DFT results

## Cu Σ5(210) GB + C_i (site 1) + C_i (site 2)
r2SCAN (VASP, on a learned potential's structure, cutoff ev: 450, grain ang: 14, mesh ang: 48, relaxed ang: 9) results
segregation energy per defect: -1.32 eV
boundary energy: -1.96 J/m²

## a Σ11(113) grain boundary in Cu with O in hole 1
DFT (r2SCAN) results
excess volume: 0.601 Å
specific resistance: 1.496 fΩ m²

## P for Si in the film (site 2, with 2 Ti and 4 Si as neighbours) at a contact of amorphous Ti0.50Si0.50 on Si, sample 8
HSE06 with spin–orbit coupling results
segregation energy from the bulk: -0.35 eV
shift of the electron barrier: -0.096 eV

## a Σ27(552) grain boundary in Mo with C in hole 1
DFT (r2SCAN) results
segregation energy per defect: -2.02 eV
boundary energy: 1.38 J/m²
excess volume: 0.319 Å

## Cu Σ13(510) GB (configuration 2)
LDA (SIESTA, unrelaxed, basis: double-ζ polarised, mesh ang: 28, transmission mesh ang: 300) results
specific resistance: 0.146 fΩ m²

## Sn substituting for Si in atomic layer 1 (site 2, coordinated by 1 Ti, 2 Ge and 2 Si) in sample 2 of an amorphous Ti0.33(Si,Ge)0.67 contact on Si0.5Ge0.5
DFT (r2SCAN) results
volume added by the dopant: 7.85 Å³
energy left once the dopant is taken out: 0.00041 eV
volume change left once the dopant is taken out, in size: 0.051 Å³

## O/Rh(1 ML)/Re/Ru(0001) (ε = +3%)
r2SCAN (our DFT code) results
O adsorption energy at 1/4 ML: -1.71 eV
change in work function at 1/4 ML: 0.57 eV

## oxygen on V(110)
HSE06 (VASP, free layers: 2, layers: 6) results
O adsorption energy at 1/4 ML: -5.46 eV
change in work function at 1/4 ML: -0.44 eV